DFT results

Formula	Case	Method	Remark	Result
amorphous indium gallium zinc oxide with an atomic ratio of In:Ga:Zn = 4:1:1	O atom (bonded to 4 In at 2.05 to 2.39 Å), quenched sample no. 7, free of defects	LAK on r2SCAN geometries	such values missed their lab check; a learned potential made the glass	C_Q(¹⁷O) 1.91 MHz
amorphous Ga2O3	O atom (bonded to 3 Ga; 2.57 Å from the defect) at an O vacancy (charge 0; the missing O was bonded to 3 Ga; nearest metals Ga at 2.1 Å, Ga at 2.1 Å, Ga at 2.3 Å, Ga at 3.0 Å and Ga at 3.2 Å)	r2SCAN meta-GGA	such values missed their lab check; a learned potential made the glass	C_Q(¹⁷O) 7.12 MHz; electric-field-gradient (EFG) asymmetry η 0.26
amorphous indium gallium zinc oxide with an atomic ratio of In:Ga:Zn = 1:4:1	O atom (bonded to 3 In and 1 Ga; 2.65 Å from the defect) at an O vacancy holding one H (charge -1; as H on metal; the missing O was bonded to 2 Ga; nearest metals Ga at 1.9 Å, Ga at 2.3 Å, Zn at 2.6 Å, Ga at 2.9 Å and Zn at 3.0 Å)	r2SCAN meta-GGA	such values missed their lab check; a learned potential made the glass; metals trap two of the electrons, and in HSE06 such forms are almost never as stable as charge +1	C_Q(¹⁷O) 2.14 MHz; electric-field-gradient (EFG) asymmetry η 0.70
amorphous Ga-Zn oxide (Ga:Zn = 2:1)	O atom (bonded to 2 Ga and 1 Zn; 3.87 Å from the defect) at an O vacancy holding one H (charge +1; as H on metal; the missing O was bonded to 2 Ga and 1 Zn; nearest metals Ga at 1.7 Å, Zn at 2.0 Å, Ga at 2.5 Å, Zn at 2.9 Å and Ga at 3.1 Å)	LAK on r2SCAN geometries	such values missed their lab check; a learned potential made the glass; includes a lasting rearrangement of the glass	C_Q(¹⁷O) 5.13 MHz
indium zinc oxide (amorphous, 1 In per 2 Zn)	O atom (neighbours Zn at 1.93 Å (which has 3 O), Zn at 1.96 Å (4 O), Zn at 1.98 Å (4 O), In at 2.25 Å (6 O); 2.52 Å from the defect) at interstitial H (charge -1; as H on metal; nearest metals Zn at 1.9 Å, In at 1.9 Å, Zn at 1.9 Å, Zn at 3.2 Å and Zn at 3.2 Å)	HSE06 on r2SCAN geometries	such values missed their lab check; a learned potential made the glass; usually not the lowest form at this charge; includes a lasting rearrangement of the glass	C_Q(¹⁷O) -1.55 MHz; electric-field-gradient (EFG) asymmetry η 0.34
amorphous indium gallium zinc oxide with an atomic ratio of In:Ga:Zn = 2:1:2	O atom (bonded to 1 In and 3 Zn; 3.51 Å from the defect) at an O vacancy holding one H (charge +1; as H on metal; the missing O was bonded to 1 In, 1 Ga and 1 Zn; nearest metals Ga at 1.9 Å, Zn at 2.2 Å, Zn at 2.7 Å, In at 3.0 Å and Ga at 3.7 Å)	r2SCAN meta-GGA	such values missed their lab check; a learned potential made the glass	C_Q(¹⁷O) -2.23 MHz; electric-field-gradient (EFG) asymmetry η 0.23
indium zinc oxide (amorphous, 5 In per 1 Zn)	O atom (bonded to 3 In at 2.05 to 2.11 Å), quenched sample no. 7, free of defects	LAK on r2SCAN geometries	such values missed their lab check; a learned potential made the glass	C_Q(¹⁷O) 5.08 MHz
amorphous indium gallium zinc oxide with an atomic ratio of In:Ga:Zn = 3:2:1	O atom (bonded to 2 In, 1 Ga and 1 Zn; 3.42 Å from the defect) at an O vacancy (charge 0; the missing O was bonded to 2 In, 1 Ga and 1 Zn; nearest metals In at 1.7 Å, Ga at 1.8 Å, Zn at 2.2 Å, In at 2.4 Å and In at 3.4 Å)	HSE06 on r2SCAN geometries	such values missed their lab check; a learned potential made the glass	C_Q(¹⁷O) 1.62 MHz
amorphous indium gallium zinc oxide with an atomic ratio of In:Ga:Zn = 1:1:2	O atom (bonded to 1 Ga and 2 Zn; 2.84 Å from the defect) at an O vacancy holding two H (charge 0; as two H on metals; the missing O was bonded to 1 Ga and 2 Zn; nearest metals Ga at 1.9 Å, Zn at 1.9 Å, Zn at 2.1 Å, Zn at 3.1 Å and Ga at 3.3 Å)	HSE06 on r2SCAN geometries	such values missed their lab check; a learned potential made the glass	C_Q(¹⁷O) -2.73 MHz
indium gallium oxide (amorphous, 1 In per 1 Ga)	O atom (bonded to 3 In and 1 Ga; 2.42 Å from the defect) at interstitial H (charge -1; as H on metal; nearest metals Ga at 1.6 Å, In at 2.0 Å, Ga at 2.7 Å, In at 2.7 Å and Ga at 3.3 Å)	LAK on r2SCAN geometries	such values missed their lab check; a learned potential made the glass; usually not the lowest form at this charge	C_Q(¹⁷O) 1.28 MHz
amorphous In-Ga-Zn oxide (In:Ga:Zn = 2:3:1)	O atom (bonded to 2 In and 2 Ga; 2.85 Å from the defect) at an O vacancy (charge 0; the missing O was bonded to 1 In and 2 Ga; nearest metals Ga at 1.6 Å, Ga at 1.6 Å, In at 2.3 Å, Ga at 3.5 Å and Ga at 3.8 Å)	HSE06 on r2SCAN geometries	such values missed their lab check; a learned potential made the glass	C_Q(¹⁷O) -3.89 MHz
amorphous indium gallium zinc oxide with an atomic ratio of In:Ga:Zn = 10:1:1	O atom (bonded to 3 In and 1 Zn; 2.58 Å from the defect) at an O vacancy with one H 2.1 Å away (charge -1; as H on metal; the missing O was bonded to 3 In and 1 Zn; the metals nearest to the vacant site are In at 1.6 Å, In at 1.8 Å, Zn at 2.4 Å, In at 2.8 Å and In at 3.5 Å)	LAK on r2SCAN geometries	such values missed their lab check; a learned potential made the glass; it may ionize in a larger cell; metals trap two of the electrons, and in HSE06 such forms are almost never as stable as charge +1	C_Q(¹⁷O) -2.57 MHz
gallium zinc oxide (amorphous, 1 Ga per 2 Zn)	O atom (bonded to 4 Zn; 3.28 Å from the defect) at an O vacancy holding one H (charge +1; as H on metal; the missing O was bonded to 1 Ga and 2 Zn; nearest metals Ga at 1.8 Å, Zn at 1.9 Å, Zn at 2.4 Å, Zn at 3.3 Å and Zn at 3.4 Å)	LAK on r2SCAN geometries	such values missed their lab check; a learned potential made the glass	C_Q(¹⁷O) 2.35 MHz
indium zinc oxide (amorphous, 2 In per 1 Zn)	O atom (bonded to 4 In; 3.10 Å from the defect) at interstitial H (charge -1; as a hydroxyl; nearest metals In at 2.4 Å, In at 2.6 Å, Zn at 2.7 Å, Zn at 2.7 Å and In at 2.8 Å)	r2SCAN meta-GGA	such values missed their lab check; a learned potential made the glass; it may ionize in a larger cell; metals trap two of the electrons, and in HSE06 such forms are almost never as stable as charge +1; the sign means little, as η is near 1	C_Q(¹⁷O) -2.28 MHz; electric-field-gradient (EFG) asymmetry η 0.92
indium gallium oxide (amorphous, 1 In per 2 Ga)	O atom (bonded to 1 In and 2 Ga; 3.63 Å from the defect) at an O vacancy (charge 0; the missing O was bonded to 1 In and 2 Ga; nearest metals Ga at 1.5 Å, In at 1.5 Å, Ga at 2.5 Å, Ga at 3.3 Å and In at 3.4 Å)	HSE06 on r2SCAN geometries	such values missed their lab check; a learned potential made the glass	C_Q(¹⁷O) 5.54 MHz
indium gallium oxide (amorphous, 1 In per 5 Ga)	O atom (bonded to 3 Ga; 3.56 Å from the defect) at an O vacancy holding two H (charge 0; as two H on metals; the missing O was bonded to 1 In and 2 Ga; nearest metals Ga at 2.0 Å, In at 2.0 Å, Ga at 2.4 Å, Ga at 3.0 Å and Ga at 3.2 Å)	HSE06 on r2SCAN geometries	such values missed their lab check; a learned potential made the glass	C_Q(¹⁷O) 5.03 MHz